First-principles data

amorphous In-Zn oxide (In:Zn = 5:1), In atom (neighbours O at 2.07, 2.13, 2.18 and 2.19 Å; H at 1.86 Å; nearest metal In at 3.18 Å; 1.86 Å from the defect) at an O vacancy holding two H (charge +2; as one H on metal and a hydroxyl; the missing O was bonded to 3 In; nearest metals In at 2.0 Å, In at 2.1 Å, In at 2.3 Å, Zn at 3.4 Å and In at 3.6 Å) by LAK ΔSCF on r2SCAN geometries (remark: not checked against measurements; a learned potential made the glass; without the cell's charged background, about 0.2 eV higher per unit of positive charge) → In 3d core-level binding energy shift relative to the In average in the defect-free film 0.51 eV
low-density amorphous structure of InGaZnO₄ at 5.53 grams per cubic centimetre, In atom (neighbours O at 2.07, 2.08, 2.09, 2.11 and 2.20 Å; nearest metal In at 2.98 Å; 2.6 Å from the defect) at interstitial H (charge +1; as a hydroxyl; nearest metals In at 2.5 Å, In at 2.6 Å, Ga at 2.9 Å, In at 3.2 Å and In at 3.5 Å) by HSE06 ΔSCF on r2SCAN geometries (remark: not checked against measurements; a learned potential made the glass; without the cell's charged background, about 0.2 eV higher per unit of positive charge) → In 3d core-level binding energy shift relative to the In average in the defect-free film 0.52 eV
amorphous In-Ga-O with In:Ga = 2:1, In atom (neighbours O at 2.12, 2.17, 2.20, 2.23 and 2.48 Å; H at 1.83 Å; nearest metal In at 3.23 Å; 1.83 Å from the defect) at interstitial H (charge -1; as H on metal; nearest metals In at 1.8 Å, In at 2.0 Å, In at 3.0 Å, In at 3.4 Å and Ga at 3.5 Å) by HSE06 ΔSCF on r2SCAN geometries (remark: not checked against measurements; a learned potential made the glass; usually not the lowest form at this charge; includes a lasting rearrangement of the glass; without the cell's charged background, about 0.2 eV higher per unit of positive charge) → In 3d core-level binding energy shift relative to the In average in the defect-free film 0.10 eV
amorphous In-Ga-Zn oxide (In:Ga:Zn = 2:3:1), In atom (neighbours O at 2.13, 2.14, 2.16, 2.19, 2.19 and 2.62 Å; nearest metal Ga at 3.04 Å; 1.94 Å from the defect) at an O vacancy (charge +2; the missing O was bonded to 1 In and 2 Ga; nearest metals In at 1.9 Å, Ga at 2.5 Å, Ga at 2.6 Å, Ga at 3.0 Å and Ga at 3.3 Å) by r2SCAN ΔSCF (remark: not checked against measurements; a learned potential made the glass; without the cell's charged background, about 0.2 eV higher per unit of positive charge) → In 3d core-level binding energy shift relative to the In average in the defect-free film 0.50 eV
amorphous In-Ga-Zn-O (In:Ga:Zn = 1:1:4), In atom (with a share of the trapped electrons; neighbours O at 2.04, 2.10 and 2.30 Å; nearest metal Zn at 2.73 Å; 1.82 Å from the defect) at an O vacancy holding one H (charge -1; as H on metal; the missing O was bonded to 1 In and 2 Zn; nearest metals Zn at 1.6 Å, Zn at 1.8 Å, In at 1.8 Å, In at 2.8 Å and Zn at 2.8 Å) by r2SCAN ΔSCF (remark: not checked against measurements; a learned potential made the glass; metals trap two of the electrons, and in HSE06 such forms are almost never as stable as charge +1; without the cell's charged background, about 0.2 eV higher per unit of positive charge) → In 3d core-level binding energy shift relative to the In average in the defect-free film -0.26 eV
amorphous In-Ga-Zn-O (In:Ga:Zn = 10:1:1), In atom (with a share of the trapped electrons; neighbours O at 2.09, 2.10, 2.10 and 2.32 Å; nearest metal In at 3.02 Å; 2.13 Å from the defect) at an O vacancy holding one H (charge -1; as H on metal; the missing O was bonded to 2 In and 1 Ga; nearest metals In at 1.6 Å, In at 2.1 Å, Ga at 2.4 Å, Zn at 3.6 Å and In at 3.9 Å) by LAK ΔSCF on r2SCAN geometries (remark: not checked against measurements; a learned potential made the glass; it may ionize in a larger cell; metals trap two of the electrons, and in HSE06 such forms are almost never as stable as charge +1; without the cell's charged background, about 0.2 eV higher per unit of positive charge) → In 3d core-level binding energy shift relative to the In average in the defect-free film -0.36 eV
a-Al₂O₃-coated a-InGaZnO₄, In atom (bonded to 5 O at 2.15 to 2.32 Å and 1 N at 2.27 Å; bonded to the added N; 1.1 Å into the amorphous InGaZnO4 from the interface) at an O vacancy with added N (charge +1; 0.1 Å into the amorphous InGaZnO4 from the interface) in a stack by PBEsol ΔSCF on HSE06 geometries (remark: atoms' shifts narrowly missed their lab check; one small model of the interface; includes a wider rearrangement of the stack) → In 3d chemical shift relative to the same atom in the absence of the defect 0.13 eV, initial-state component of the In 3d CLS vs. the same atom in the defect-free cell 0.22 eV, final-state relaxation contribution to the In 3d BE shift vs. the same atom with no defect -0.09 eV
amorphous In-Ga-Zn-O (In:Ga:Zn = 4:2:3), In atom (with a share of the trapped electrons; neighbours O at 2.13, 2.23, 2.25 and 2.27 Å; nearest metal Zn at 2.78 Å; 1.54 Å from the defect) at an O vacancy with one H 2.2 Å away (charge -1; as H on metal; the missing O was bonded to 2 In and 2 Ga; the metals nearest to the vacant site are In at 1.5 Å, Zn at 1.7 Å, In at 2.3 Å, Ga at 2.8 Å and Ga at 3.7 Å) by HSE06 ΔSCF on r2SCAN geometries (remark: not checked against measurements; a learned potential made the glass; metals trap two of the electrons, and in HSE06 such forms are almost never as stable as charge +1; without the cell's charged background, about 0.2 eV higher per unit of positive charge) → In 3d core-level binding energy shift relative to the In average in the defect-free film 0.07 eV
amorphous In-Ga-O with In:Ga = 1:2, In atom (neighbours O at 2.02, 2.07, 2.17, 2.18 and 2.24 Å; nearest metal Ga at 3.08 Å; 3.07 Å from the defect) at an O vacancy (charge +2; the missing O was bonded to 1 In and 2 Ga; nearest metals Ga at 2.4 Å, In at 2.5 Å, Ga at 2.5 Å, In at 3.1 Å and Ga at 3.6 Å) by r2SCAN ΔSCF (remark: not checked against measurements; a learned potential made the glass; includes a lasting rearrangement of the glass; without the cell's charged background, about 0.2 eV higher per unit of positive charge) → In 3d core-level binding energy shift relative to the In average in the defect-free film 0.03 eV
amorphous In-Ga-Zn-O (In:Ga:Zn = 2:1:3), In atom (neighbours O at 2.06, 2.09, 2.21, 2.36 and 2.41 Å; H at 1.86 Å; nearest metal Zn at 3.11 Å; 1.86 Å from the defect) at interstitial H (charge -1; as H on metal; nearest metals In at 1.9 Å, In at 2.5 Å, In at 2.5 Å, Zn at 2.5 Å and Ga at 2.7 Å) by LAK ΔSCF on r2SCAN geometries (remark: not checked against measurements; a learned potential made the glass; usually not the lowest form at this charge; without the cell's charged background, about 0.2 eV higher per unit of positive charge) → In 3d core-level binding energy shift relative to the In average in the defect-free film -0.27 eV
zinc-blende InP in #216, gallium at the phosphorus position, charge +4, atom: In with 3 P at 2.49 to 2.55 Å and 1 Ga at 3.07 Å, 3.0 Å from the defect by PBEsol ΔSCF on r2SCAN geometries (remark: such values missed their lab check, which had only other elements; one k-point can split like atoms by about 0.3 eV; less sure, as charge may have moved towards the hole) → ΔE_B(In 3d) relative to the perfect crystal 1.23 eV
wurtzite GaN, indium at the gallium position paired with a nitrogen vacancy defect, charge +3, atom: In with 3 N at 2.05 to 2.07 Å, part of the defect by HSE06 ΔSCF on r2SCAN geometries (remark: such values missed their lab check, which had only other elements) → In 3d BE shift referenced to the indium-on-gallium defect with charge 0 2.12 eV
amorphous In-Zn-O with In:Zn = 1:1, In atom (with a share of the trapped electrons; neighbours O at 2.13, 2.17, 2.19 and 2.45 Å; nearest metal Zn at 2.73 Å; 1.84 Å from the defect) at an O vacancy (charge 0; the missing O was bonded to 2 In and 2 Zn; nearest metals Zn at 1.7 Å, In at 1.8 Å, In at 2.1 Å, Zn at 2.3 Å and Zn at 3.0 Å) by HSE06 ΔSCF on r2SCAN geometries (remark: not checked against measurements; a learned potential made the glass) → In 3d core-level binding energy shift relative to the In average in the defect-free film -0.49 eV
amorphous HfO2 on amorphous InGa3Zn2O8, In atom (bonded to 6 O at 2.09 to 2.41 Å; 3.0 Å from the defect's centre; 2.0 Å into the amorphous InGa3Zn2O8 from the interface) at a Ga vacancy with added H (charge -2; 3.0 Å into the amorphous InGa3Zn2O8 from the interface) in a stack by r2SCAN ΔSCF on HSE06 geometries (remark: atoms' shifts narrowly missed their lab check; one small model of the interface; includes a wider rearrangement of the stack; an unsure alignment) → In 3d binding energy shift relative to the average inside the defect-free amorphous InGa₃Zn₂O₈ -0.40 eV
amorphous In-Ga-Zn-O (In:Ga:Zn = 3:1:1), In atom (with a share of the trapped electrons; neighbours O at 2.16, 2.17, 2.28 and 2.33 Å; nearest metal In at 2.86 Å; 1.6 Å from the defect) at an O vacancy with one H 2.8 Å away (charge -1; as H on metal; the missing O was bonded to 3 In; the metals nearest to the vacant site are In at 1.6 Å, In at 1.8 Å, In at 2.3 Å, In at 3.2 Å and Ga at 3.6 Å) by LAK ΔSCF on r2SCAN geometries (remark: not checked against measurements; a learned potential made the glass; it may ionize in a larger cell; metals trap two of the electrons, and in HSE06 such forms are almost never as stable as charge +1; without the cell's charged background, about 0.2 eV higher per unit of positive charge) → In 3d core-level binding energy shift relative to the In average in the defect-free film -0.20 eV
amorphous In-Ga-Zn oxide (In:Ga:Zn = 1:2:1), In atom (neighbours O at 2.08, 2.15, 2.19, 2.42 and 2.61 Å; H at 1.75 Å; nearest metal Ga at 2.99 Å; 1.75 Å from the defect) at interstitial H (charge -1; as H on metal; nearest metals In at 1.7 Å, Ga at 1.8 Å, Ga at 2.5 Å, Zn at 3.1 Å and Ga at 3.4 Å) by LAK ΔSCF on r2SCAN geometries (remark: not checked against measurements; a learned potential made the glass; usually not the lowest form at this charge; includes a lasting rearrangement of the glass; without the cell's charged background, about 0.2 eV higher per unit of positive charge) → In 3d core-level binding energy shift relative to the In average in the defect-free film 0.40 eV
amorphous In-Ga-Zn oxide (In:Ga:Zn = 1:1:2), In atom (with a share of the trapped electrons; neighbours O at 2.09, 2.23, 2.23 and 2.42 Å; nearest metal Zn at 2.74 Å; 4.04 Å from the defect) at interstitial H (charge -1; as a hydroxyl; nearest metals Zn at 2.2 Å, In at 2.4 Å, Zn at 2.4 Å, Zn at 2.7 Å and Zn at 3.0 Å) by LAK ΔSCF on r2SCAN geometries (remark: not checked against measurements; a learned potential made the glass; it may ionize in a larger cell; metals trap two of the electrons, and in HSE06 such forms are almost never as stable as charge +1; without the cell's charged background, about 0.2 eV higher per unit of positive charge) → In 3d core-level binding energy shift relative to the In average in the defect-free film -0.70 eV
amorphous-phase In₂O₃, In atom (with a share of the trapped electrons; neighbours O at 2.15, 2.20, 2.21 and 2.29 Å; nearest metal In at 2.78 Å; 3.07 Å from the defect) at interstitial H (charge -1; as a hydroxyl; nearest metals In at 2.5 Å, In at 2.6 Å, In at 2.7 Å, In at 2.9 Å and In at 3.0 Å) by LAK ΔSCF on r2SCAN geometries (remark: not checked against measurements; a learned potential made the glass; it may ionize in a larger cell; metals trap two of the electrons, and in HSE06 such forms are almost never as stable as charge +1; without the cell's charged background, about 0.2 eV higher per unit of positive charge) → In 3d core-level binding energy shift relative to the In average in the defect-free film -0.31 eV
amorphous In-Ga-Zn oxide (In:Ga:Zn = 3:2:1), In atom (neighbours O at 2.08, 2.11, 2.13, 2.31 and 2.41 Å; H at 1.94 Å; nearest metal In at 3.12 Å; 1.94 Å from the defect) at an O vacancy holding two H (charge +2; as one H on metal and a hydroxyl; the missing O was bonded to 3 In and 1 Ga; nearest metals In at 2.1 Å, In at 2.2 Å, Ga at 2.4 Å, In at 2.4 Å and Ga at 3.7 Å) by r2SCAN ΔSCF (remark: not checked against measurements; a learned potential made the glass; without the cell's charged background, about 0.2 eV higher per unit of positive charge) → In 3d core-level binding energy shift relative to the In average in the defect-free film 0.15 eV
amorphous In-Ga-Zn-O (In:Ga:Zn = 5:1:6), In atom (with a share of the trapped electrons; neighbours O at 2.05, 2.18 and 2.21 Å; nearest metal In at 2.90 Å; 2.69 Å from the defect) at an O vacancy holding one H (charge -1; as H on metal; the missing O was bonded to 1 In and 2 Zn; nearest metals Zn at 1.9 Å, Zn at 2.0 Å, In at 2.4 Å, In at 2.7 Å and Zn at 2.8 Å) by HSE06 ΔSCF on r2SCAN geometries (remark: not checked against measurements; a learned potential made the glass; metals trap two of the electrons, and in HSE06 such forms are almost never as stable as charge +1; without the cell's charged background, about 0.2 eV higher per unit of positive charge) → In 3d core-level binding energy shift relative to the In average in the defect-free film 0.23 eV
CuAu-I ordered InGaAs2 in P-4m2, Ta on Ga's site, In and Ga in alternate (001) planes (the real alloy is mostly random), charge +2, atom: In with 4 As at 2.61 to 2.70 Å, 4.2 Å from the defect by PBEsol ΔSCF on r2SCAN geometries (remark: such values missed their lab check, which had only other elements; one k-point can split like atoms by about 0.3 eV) → ΔE_B(In 3d) relative to the perfect crystal 0.43 eV
amorphous In-Zn oxide (In:Zn = 2:1), In atom (with a share of the trapped electrons; neighbours O at 2.13, 2.17, 2.19 and 2.33 Å; nearest metal In at 2.98 Å; 3.35 Å from the defect) at interstitial H (charge -1; as a hydroxyl; nearest metals In at 2.4 Å, In at 2.5 Å, Zn at 2.6 Å, In at 2.7 Å and In at 2.8 Å) by r2SCAN ΔSCF (remark: not checked against measurements; a learned potential made the glass; it may ionize in a larger cell; metals trap two of the electrons, and in HSE06 such forms are almost never as stable as charge +1; includes a lasting rearrangement of the glass; without the cell's charged background, about 0.2 eV higher per unit of positive charge) → In 3d core-level binding energy shift relative to the In average in the defect-free film -0.24 eV
amorphous In-Ga-Zn-O (In:Ga:Zn = 2:1:2), In atom (with a share of the trapped electrons; neighbours O at 2.20, 2.21, 2.28, 2.36 and 2.38 Å; nearest metal In at 2.85 Å; 2.12 Å from the defect) at an O vacancy holding one H (charge -1; as H on metal; the missing O was bonded to 2 In and 2 Zn; nearest metals In at 2.0 Å, Zn at 2.0 Å, In at 2.1 Å, Zn at 2.3 Å and Ga at 3.4 Å) by r2SCAN ΔSCF (remark: not checked against measurements; a learned potential made the glass; it may ionize in a larger cell; metals trap two of the electrons, and in HSE06 such forms are almost never as stable as charge +1; without the cell's charged background, about 0.2 eV higher per unit of positive charge) → In 3d core-level binding energy shift relative to the In average in the defect-free film -0.36 eV
a-HfO₂-coated a-InGaZnO₄, In atom (bonded to 4 O at 2.01 to 2.18 Å; 2.4 Å from the defect's centre; 1.5 Å into the amorphous InGaZnO4 from the interface) at an O vacancy (charge 0; 2.4 Å into the amorphous InGaZnO4 from the interface) in a stack by PBEsol ΔSCF on HSE06 geometries (remark: atoms' shifts narrowly missed their lab check; one small model of the interface; includes a wider rearrangement of the stack; atoms move off their sites) → In 3d chemical shift relative to the same atom in the absence of the defect 0.07 eV, initial-state component of the In 3d CLS vs. the same atom in the defect-free cell 0.19 eV, final-state relaxation contribution to the In 3d BE shift vs. the same atom with no defect -0.12 eV
amorphous In-Ga-Zn-O (In:Ga:Zn = 1:3:2), In atom (neighbours O at 2.05, 2.09, 2.13, 2.15 and 2.15 Å; nearest metal Ga at 2.92 Å), defect-free quenched configuration #8 by r2SCAN ΔSCF (remark: not checked against measurements; a learned potential made the glass) → In 3d core-level binding energy shift relative to the In average in the defect-free film 0.17 eV
a-Al₂O₃-coated a-InGaZn₄O₇, In atom (bonded to 5 O at 2.05 to 2.15 Å; 2.3 Å from the defect's centre; 2.1 Å into the amorphous InGaZn4O7 from the interface) at an O vacancy (charge +2; 1.4 Å into the amorphous InGaZn4O7 from the interface) in a stack by r2SCAN ΔSCF on HSE06 geometries (remark: atoms' shifts narrowly missed their lab check; one small model of the interface) → In 3d chemical shift relative to the same atom in the absence of the defect 0.65 eV
amorphous In-Zn-O with In:Zn = 1:3, In atom (neighbours O at 2.08, 2.10, 2.17 and 2.27 Å; H at 1.81 Å; nearest metal Zn at 3.22 Å; 1.81 Å from the defect) at an O vacancy holding two H (charge +2; as one H on metal and a hydroxyl; the missing O was bonded to 1 In and 3 Zn; nearest metals In at 1.9 Å, Zn at 2.2 Å, Zn at 2.2 Å, Zn at 2.3 Å and In at 3.3 Å) by LAK ΔSCF on r2SCAN geometries (remark: not checked against measurements; a learned potential made the glass; without the cell's charged background, about 0.2 eV higher per unit of positive charge) → In 3d core-level binding energy shift relative to the In average in the defect-free film 0.32 eV
amorphous In-Ga-Zn-O (In:Ga:Zn = 1:4:1), In atom (with a share of the trapped electrons; neighbours O at 2.03, 2.14 and 2.19 Å; nearest metal Ga at 2.53 Å; 3.4 Å from the defect) at interstitial H (charge -1; as a hydroxyl; nearest metals Ga at 2.5 Å, Ga at 2.7 Å, In at 2.7 Å, In at 2.7 Å and Zn at 2.8 Å) by LAK ΔSCF on r2SCAN geometries (remark: not checked against measurements; a learned potential made the glass; metals trap two of the electrons, and in HSE06 such forms are almost never as stable as charge +1; includes a lasting rearrangement of the glass; without the cell's charged background, about 0.2 eV higher per unit of positive charge) → In 3d core-level binding energy shift relative to the In average in the defect-free film -0.23 eV
amorphous SiO₂ on an amorphous InGaZnO₄ substrate (structural model 2), In atom (bonded to 4 O at 2.07 to 2.25 Å and 1 N at 2.09 Å; bonded to the added N; 1.6 Å into the amorphous InGaZnO4 from the interface) at an O vacancy with 2 N in place of 2 O beside it (charge 0; 1.3 Å into the amorphous InGaZnO4 from the interface) in a stack by r2SCAN ΔSCF on HSE06 geometries (remark: atoms' shifts narrowly missed their lab check; one small model of the interface; includes a wider rearrangement of the stack; atoms move off their sites) → In 3d chemical shift relative to the same atom in the absence of the defect 0.15 eV
β-Ga₂O₃, germanium at the gallium position paired with indium at the gallium position, charge +1, on the Ga site with 4 O at 1.84 to 1.87 Å and the Ga site with 6 O at 1.94 to 2.07 Å, atom: In with 6 O at 2.08 to 2.19 Å, part of the defect by HSE06 ΔSCF on r2SCAN geometries (remark: such values missed their lab check, which had only other elements) → In 3d BE shift referenced to the indium-on-gallium defect with charge 0 0.44 eV
amorphous In-Ga-Zn-O (In:Ga:Zn = 5:1:3), In atom (neighbours O at 2.04, 2.11, 2.22 and 2.23 Å; H at 1.84 Å; nearest metal In at 3.14 Å; 1.84 Å from the defect) at an O vacancy with one H 2.5 Å away (charge -1; as H on metal; the missing O was bonded to 2 In, 1 Ga and 1 Zn; the metals nearest to the vacant site are In at 1.8 Å, In at 1.9 Å, In at 2.7 Å, In at 3.3 Å and Ga at 3.6 Å) by LAK ΔSCF on r2SCAN geometries (remark: not checked against measurements; a learned potential made the glass; it may ionize in a larger cell; metals trap two of the electrons, and in HSE06 such forms are almost never as stable as charge +1; without the cell's charged background, about 0.2 eV higher per unit of positive charge) → In 3d core-level binding energy shift relative to the In average in the defect-free film -0.06 eV
amorphous In-Zn-O with In:Zn = 1:2, In atom (with a share of the trapped electrons; neighbours O at 2.06, 2.09 and 2.31 Å; nearest metal Zn at 2.56 Å; 3.11 Å from the defect) at interstitial H (charge -1; as a hydroxyl; nearest metals Zn at 2.5 Å, Zn at 2.7 Å, In at 2.8 Å, Zn at 2.8 Å and In at 3.1 Å) by r2SCAN ΔSCF (remark: not checked against measurements; a learned potential made the glass; it may ionize in a larger cell; metals trap two of the electrons, and in HSE06 such forms are almost never as stable as charge +1; includes a lasting rearrangement of the glass; without the cell's charged background, about 0.2 eV higher per unit of positive charge) → In 3d core-level binding energy shift relative to the In average in the defect-free film -0.89 eV